r²SCAN+U gives the (10-4) facet of monoclinic vanadium(IV) carbonate (P21/c) (O termination above O and O, from the bulk band edges) an ionization potential of 8.05 eV. DFT (r2SCAN) gives the (20-1) facet of monoclinic barium bismuth oxide (C2/m) (half a layer of Bi termination above 2 O, from the bulk band edges) an ionization potential of 3.40 eV. DFT (r2SCAN) predicts that the (010) facet of orthorhombic Y3Si2O8Cl (Pnma) (half a layer of YCl termination above O, from the bulk band edges) has an ionization potential of 6.35 eV. DFT (r2SCAN) predicts that the (01-11) surface of SrGaGeH (P3m1) (ending in Ga over Sr, from the bulk band edges) has an ionization potential of 3.96 eV.